DFT results

rev-vdW-DF2 predicts that an ordered monolayer of the silanetriol C10H7F17O3Si (O-H* + R-Si(OH)3 → O-Si(OH)2R* + H2O, R = 1H,1H,2H,2H-perfluorodecyl) on hydroxylated rutile SnO2(110), with 4.7 terminal OH and 4.7 bridging OH per nm² (3.11 molecules per nm², 2 per cell) (remark: sensitive to the slab's thickness; the silanes aren't cross-linked) has a number of gauche bonds in the tails of 0 per cell, a mean number of bonds to the surface of 1 per molecule and a mean bond length from the molecule's Si to the surface's O of 1.67 Å.